DFT results

Crystal, Space group, System, Method, Remark, Result
Hf2Sn2S7Se, P3m1, -, HSE06+D3(BJ), -, calculated widest gap near the Fermi level 1.510 eV; calculated gap between filled and empty levels 1.510 eV
HgZn2Se2Te, #156, "neutral vacant Te site, 24-site supercell, all Δμ = 0 relative to the elemental phases", N12, doubtful: it includes the strain energy of another functional's geometry, formation energy 1.47 eV
Pt3Cu7, #2, -, HSE, -, density of states within about 0.4 eV of the Fermi level 0.260 states/eV per atom
Au3In3Sb, #148, -, HSE, -, calculated band gap 0.00 eV
Co3Cu2, #166, "(10-11) surface, 8.5-Å-thick slab", r²SCAN, -, density of states within about 0.2 eV of the Fermi level 0.624 states/eV per atom; spin polarisation near the Fermi level -53.82 %; largest spin moment on one atom 2.030 μB
Hf2Se3, Cc, "S substituting for Se (site 3 of 6), 1 in 24", GGA-PBEsol, -, density of states within about 0.4 eV of the Fermi level 0.413 states/eV per atom
LiCrP2O7, P21, "As substituting for O (site 1 of 7), 1 in 28", r2SCAN+rVV10, -, net spin moment of the cell 11 μB; largest spin moment on one atom 2.603 μB
In2GeSTe2, #107, "(110) surface, 5.9-Å-thick slab", LDA, doubtful: it includes the strain energy of another functional's geometry, surface energy 0.29 J/m²
V2RhGa, #139, -, GGA-PBEsol, -, bulk modulus 210 GPa
CaLaPdAu, -, "thin film exposing the (110) face, ca. 10 Å thick", GGA-PBEsol, -, lattice constant a 5.095 Å; lattice constant b 7.206 Å; mean distance to the nearest neighbour 2.912 Å; height between the outermost atoms 7.870 Å
Fe2IrRh3Pt3, Cm, -, LDA, not the ground state, net magnetic moment 0.64 μB per atom
MgZn2S3, #44, "(010) surface, 11.6-Å-thick slab", HSE, -, surface energy 0.46 J/m²